At the PBEsol level, RuPtO$_{4}$ (space group Cmmm) shows a density of states within about 0.2 eV of the Fermi energy of 0.625 states/eV per atom.
At the WC level, BaCo$_{2}$ZrO$_{6}$ (space group P4/mmm) (remark: doubtful) shows a density of states within about 0.2 eV of the Fermi energy of 0.454 states/eV per atom.
At the PBE+D3(BJ) level, hexagonal VReS2Te2 (space group P-6m2) (-0.75% biaxial strain in the (0001) plane) shows a density of states within about 0.2 eV of the Fermi energy of 0.509 states/eV per atom, a ΔE vs. the undeformed cell of 1.494 meV atom⁻¹ and a mean biaxial stress (tension positive) of -1.591 GPa.
At the vdW-DF-C09 level, CoAlCu$_{2}$ (space group P4mm) (at the lattice parameters of CoNiCu$_{2}$) shows a density of states within about 0.2 eV of the Fermi energy of 0.739 states/eV per atom, a spin polarization P close to the Fermi level of -41.02 % and a largest single-site spin moment (m$_{max}$) of 0.469 μB.
At the PW91 level, SrCaHg$_{4}$Bi$_{4}$ (space group P2/m) (remark: doubtful) shows a density of states within about 0.2 eV of the Fermi energy of 0.361 states/eV per atom.
At the PBE level, WTiO4 (space group I-4m2) (-2% biaxial strain in the (001) plane) shows a density of states within about 0.2 eV of the Fermi energy of 0.282 states/eV per atom, a ΔE vs. the undeformed cell of 20.10 meV atom⁻¹ and a mean biaxial stress (tension positive) of -15.25 GPa.
At the LDA level, a two-dimensional crystal of TiSnSe$_{4}$ (remark: doubtful) shows a density of states within about 0.2 eV of the Fermi energy of 0.223 states/eV per atom.
According to revPBE, BiTiO$_{3}$ (space group Pm-3m) has a density of states within about 0.2 eV of the Fermi energy of 0.463 states/eV per atom.
At the r2SCAN level, LaPd$_{2}$Ga$_{3}$ (space group P6/mmm) (+2.4% biaxial strain in (10-10), no Poisson relaxation) shows a density of states within about 0.2 eV of the Fermi energy of 0.392 states/eV per atom, a ΔE vs. the undeformed cell of 16.72 meV atom⁻¹ and a mean biaxial stress (tension positive) of 5.672 GPa.
According to rSCAN, Ni$_{3}$PdSi$_{4}$ (space group Pm) ([010] axis strained uniaxially by +2.4%) has a density of states within about 0.2 eV of the Fermi energy of 0.267 states/eV per atom, a ΔE vs. the undeformed cell of 2.104 meV atom⁻¹ and a uniaxial normal stress (compression negative) of 2.877 GPa.
According to PBEsol, CoPtNi$_{2}$Si$_{4}$ (space group Pm) ([001] axis strained uniaxially by +1%) has a density of states within about 0.2 eV of the Fermi energy of 0.273 states/eV per atom, a ΔE vs. the undeformed cell of 0.730 meV atom⁻¹ and a uniaxial normal stress (compression negative) of 1.869 GPa.
At the PBEsol level, SrCoNO2 (space group P4/mmm) (+2.4% uniaxial strain along [110], other dimensions held) shows a density of states within about 0.2 eV of the Fermi energy of 0.731 states/eV per atom, a ΔE vs. the undeformed cell of 4.649 meV atom⁻¹ and a uniaxial normal stress (compression negative) of 5.824 GPa.
According to PBE, YZn$_{3}$C$_{2}$ (space group P6/mmm) has a density of states within about 0.2 eV of the Fermi energy of 0.418 states/eV per atom.
According to r2SCAN, HfTa$_{2}$C$_{2}$Si (space group P-3m1) (at 10 GPa) has a density of states within about 0.2 eV of the Fermi energy of 0.526 states/eV per atom.
According to PBEsol, Ir$_{4}$CoAl$_{3}$ (space group P3m1) has a density of states within about 0.2 eV of the Fermi energy of 0.629 states/eV per atom, a spin polarization P close to the Fermi level of -6.01 % and a largest single-site spin moment (m$_{max}$) of 0.990 μB.
According to LDA, MgHg$_{2}$ZnO$_{4}$ (space group Pmmm) has a density of states within about 0.2 eV of the Fermi energy of 0.159 states/eV per atom.